Na5NpO6 (C2/m, monoclinic), electron carriers | r2SCAN + spin-orbit coupling (remark: The undoped crystal's own electrons and holes change the coefficient by 10 μV/K or more up to 10¹⁹ per cm³ at 600 K and up to 10²⁰ at 900 K, and the second set's often at heavier doping and lower temperature too. Those values, of which some even have their sign reversed, hang on the gap, and on giving electrons and holes the same relaxation time. r2SCAN usually makes a gap too narrow. HSE06 gives these bands a gap of 2.94 eV; The electrons are so heavy that they may hop rather than move in bands, which the calculation assumes) | Seebeck coefficient (1e+18 cm⁻³ doping, 900 K): 756 uV/K | Seebeck coefficient (1e+19 cm⁻³ doping, 900 K): 786 uV/K | Seebeck coefficient (1e+20 cm⁻³ doping, 900 K): -90 uV/K | Seebeck coefficient (1e+21 cm⁻³ doping, 900 K): -211 uV/K